Computed values

bare Pnma-NiSi(010) (shortest cell edge along b), O atom (in C5MoO5; bonded to C; one of 5 alike) of reacted Mo(CO)6 (split into C5MoO5 (on Ni and Si) and CO (on Ni)), adsorbate coverage of 0.89 per nm² / r2SCAN+rVV10 (remark: the thin slab distorts; the surface is metastable, as it has a lower form; other products may be lower) / bond length O-C: 1.14 Å / height above the adsorbate-free surface's top heavy atom: 5.6 Å
bare α-Al2O3(0001), O atom (in C3H9OSi; bonded to C and Si, and to Al of the surface) of reacted SiMe3(OMe) (split into C3H9OSi (on Al and O) and CH3 (on Al)), coverage 0.73 per nm² / r2SCAN+rVV10 (remark: other products may be lower) / bond length O-C: 1.45 Å / bond length O-Si: 1.76 Å / bond length O-Al (to the surface): 1.85 Å / height above the adsorbate-free surface's top heavy atom: 2.0 Å
bare AlN (10$\bar{1}$0) substrate, O atom (in CH3O; bonded to C, and to Al of the surface) of reacted MeOH (split into CH3O (on Al) and H (on N)), adsorbate coverage of 1.08 per nm² / r2SCAN+rVV10 (remark: other products may be lower) / bond length O-C: 1.40 Å / bond length O-Al (to the surface): 1.71 Å / height above the adsorbate-free surface's top heavy atom: 1.8 Å
dimerized Si(100) (2×1) fully covered by OH/H pairs, one per dimer, with the OH groups in line along one side of the row, O atom (bonded to C and Al; accepting an H bond from O) of intact adsorbed AlMe2(OiPr), adsorbate coverage of 0.85 per nm² / r2SCAN+rVV10 / bond length O-C: 1.42 Å / bond length O-Al: 1.76 Å / hydrogen-bond length from H to its acceptor (accepted from O): 1.63 Å / height above the adsorbate-free surface's top heavy atom: 1.4 Å
Mo(110) with half a monolayer of O adsorbed at three-fold hollows in a (2×1) pattern, O atom (bonded to C, and to 2 Mo of the surface) of intact adsorbed HCOOH, adsorbate coverage of 0.89 per nm² / r2SCAN+rVV10 (remark: at best metastable, as a reacted form is lower) / bond length O-C: 1.25 Å / shortest bond length O-Mo (to the surface): 2.20 Å / longest bond length O-Mo (to the surface): 2.36 Å / height above the adsorbate-free surface's top heavy atom: 0.8 Å
pristine surface of amorphous InGaZnO$_{4}$, O atom (bonded to C, and to Zn of the surface) of intact adsorbed Mo(CO)6, adsorbate coverage of 0.86 per nm² / r2SCAN+rVV10 (remark: one small patch, and a learned potential made the glass) / bond length O-C: 1.16 Å / bond length O-Zn (to the surface): 2.25 Å / height above the adsorbate-free surface's top heavy atom: 0.4 Å
hydroxylated monoclinic ZrO$_{2}$ ($\bar{1}$11) facet with 4.5 μ-OH groups per nm², O atom (bonded to C, and to Zr of the surface; accepting an H bond from O) of intact adsorbed hexafluoroacetylacetone (enol), adsorbate coverage of 0.75 per nm² / r2SCAN+rVV10 (remark: at best metastable, as a reacted form is lower; a bond of the surface opens) / bond length O-C: 1.36 Å / bond length O-Zr (to the surface): 2.15 Å / hydrogen-bond length from H to its acceptor (accepted from O): 1.55 Å / height above the adsorbate-free surface's top heavy atom: 0.4 Å
clean W(110), O atom (in C8H10O2Ru; bonded to C, and to W of the surface) of reacted tricarbonyl(2,3-dimethylbutadiene)ruthenium (split into C8H10O2Ru (on W) and CO (on W)), adsorbate coverage of 0.88 per nm² / r2SCAN+rVV10 (remark: other products may be lower) / bond length O-C: 1.31 Å / bond length O-W (to the surface): 2.09 Å / height above the adsorbate-free surface's top heavy atom: 2.1 Å
O-precovered Ru(0001) (0.25 ML, hcp sites, 2×2), O atom (in C8H10O2Ru; bonded to C, and to Ru of the surface; one of 2 alike) of the adsorbed product of the step Ru(dmbd)(CO)3 → Ru(dmbd)(CO)2* + CO* (dmbd = 2,3-dimethylbutadiene), adsorbate coverage of 0.99 per nm² / r2SCAN+rVV10 (remark: the product may have lower forms) / bond length O-C: 1.24 Å / bond length O-Ru (to the surface): 2.15 Å / height above the adsorbate-free surface's top heavy atom: 0.9 Å
4H-SiC, Ti–O complex (Ti$_{\mathrm{Si}}$–O$_{\mathrm{i}}$), 4H host, defect with charge 0 and Cs point-group symmetry / PBEsol at r2SCAN's lattice (remark: the structure may be metastable in r2SCAN) / bond length O-C (at the defect): 1.398 Å
clean Ir(111), O atom (bonded to C, and to 2 Ir of the surface) of intact adsorbed HCHO, adsorbate coverage of 0.98 per nm² / r2SCAN+rVV10 (remark: at best metastable, as a reacted form is lower) / bond length O-C: 1.42 Å / shortest bond length O-Ir (to the surface): 2.15 Å / longest bond length O-Ir (to the surface): 2.16 Å / height above the adsorbate-free surface's top heavy atom: 1.7 Å
clean Rh(111), O atom (in C10H10Co2O4; bonded to C, and to Rh of the surface) of reacted dicobalt hexacarbonyl tert-butylacetylene (split into C10H10Co2O4 (on Rh) and 2 × CO (on Rh)), adsorbate coverage of 1.01 per nm² / r2SCAN+rVV10 (remark: other products may be lower) / bond length O-C: 1.22 Å / bond length O-Rh (to the surface): 2.22 Å / height above the adsorbate-free surface's top heavy atom: 2.2 Å
bare RuAl (110) substrate, O atom (bonded to C, and to Ru of the surface; one of 2 alike) of intact adsorbed CoCp(CO)2, adsorbate coverage of 1.00 per nm² / r2SCAN+rVV10 / bond length O-C: 1.24 Å / bond length O-Ru (to the surface): 2.25 Å / height above the adsorbate-free surface's top heavy atom: 2.2 Å
OH-terminated m-HfO$_{2}$($\bar{1}$11) (terminal OH: 2.3 nm⁻², bridging OH: 2.3 nm⁻²), O atom (bonded to C and Si, and to Hf of the surface) of intact adsorbed (3-aminopropyl)triethoxysilane, adsorbate coverage of 0.76 per nm² / r2SCAN+rVV10 (remark: partly dissociated, with a bond stretched by over 18%; a bond of the surface opens) / bond length O-C: 1.43 Å / bond length O-Si: 1.94 Å / bond length O-Hf (to the surface): 2.07 Å / height above the adsorbate-free surface's top heavy atom: 0.5 Å
gaseous tetramethoxohafnium (Hf(OMe)4), O atom (bonded to C and Hf; one of 4 alike), molecule in vacuo / r2SCAN+rVV10 / bond length O-C: 1.39 Å / bond length O-Hf: 1.92 Å
clean Si-Co-Si trilayer-terminated CoSi$_{2}$(111), O atom (in C5O5W; bonded to C; one of 5 alike) of reacted W(CO)6 (split into C5O5W (on Co and Si) and CO (on Co)), adsorbate coverage of 0.91 per nm² / r2SCAN+rVV10 (remark: other products may be lower) / bond length O-C: 1.14 Å / height above the adsorbate-free surface's top heavy atom: 5.4 Å
amorphous SiO$_{2}$ with 4.1 OH groups/nm², O atom (bonded to C and Al, and to Si of the surface) of intact adsorbed AlMe2(OiPr), adsorbate coverage of 0.69 per nm² / r2SCAN+rVV10 (remark: one small patch, and a learned potential made the glass; the surface is metastable, as it has a lower form; at best metastable, as a reacted form is lower) / bond length O-C: 1.48 Å / bond length O-Al: 1.89 Å / bond length O-Si (to the surface): 1.73 Å / height above the adsorbate-free surface's top heavy atom: 0.3 Å
bare (0001) β-Si$_{3}$N$_{4}$, O atom (bonded to C, and to Si of the surface) of intact adsorbed CO, adsorbate coverage of 0.67 per nm² / r2SCAN+rVV10 (remark: the surface is metastable, as it has a lower form) / bond length O-C: 1.34 Å / bond length O-Si (to the surface): 1.80 Å / height above the adsorbate-free surface's top heavy atom: 1.0 Å
Si$_{0.5}$Ge$_{0.5}$(100) with all dimers as OH–Si–Ge–H, alternating in orientation along the row, O atom (in C5H8O2; bonded to C, and to Si of the surface; accepting an H bond from O) of reacted acetylacetone (enol) (inserted into a surface Ge-Si bond), adsorbate coverage of 0.82 per nm² / r2SCAN+rVV10 (remark: one random arrangement of the alloy; other products may be lower) / bond length O-C: 1.44 Å / bond length O-Si (to the surface): 1.65 Å / hydrogen-bond length from H to its acceptor (accepted from O): 1.79 Å / height above the adsorbate-free surface's top heavy atom: -0.2 Å
bare TiN (100) substrate, O atom (in CHO2; bonded to C, and to Ti of the surface; one of 2 alike) of reacted HCOOH (split into CHO2 (on Ti) and H (on N)), adsorbate coverage of 0.86 per nm² / r2SCAN+rVV10 (remark: other products may be lower) / bond length O-C: 1.26 Å / bond length O-Ti (to the surface): 2.14 Å / height above the adsorbate-free surface's top heavy atom: 2.1 Å
bare NiAl (110) substrate, O atom (bonded to C and Ti) of intact adsorbed Ti(OMe)4, adsorbate coverage of 1.08 per nm² / r2SCAN+rVV10 / bond length O-C: 1.41 Å / bond length O-Ti: 1.81 Å / height above the adsorbate-free surface's top heavy atom: 3.3 Å
gaseous dicarbonyl(cyclopentadienyl)(ethyl)ruthenium (RuCpEt(CO)2), O atom (bonded to C; one of 2 alike), molecule in vacuo / r2SCAN+rVV10 / bond length O-C: 1.15 Å
bare Al(111), O atom (in CO; bonded to C) of the adsorbed product of the step Mo(CO)6 → Mo(CO)5* + CO*, coverage 0.91 per nm² / r2SCAN+rVV10 (remark: the product may have lower forms) / bond length O-C: 1.14 Å / height above the adsorbate-free surface's top heavy atom: 3.2 Å
gaseous trimethoxy(propyl)silane (Si(nPr)(OMe)3), O atom (bonded to C and Si; one of 3 alike), molecule in vacuo / r2SCAN+rVV10 / bond length O-C: 1.42 Å / bond length O-Si: 1.63 Å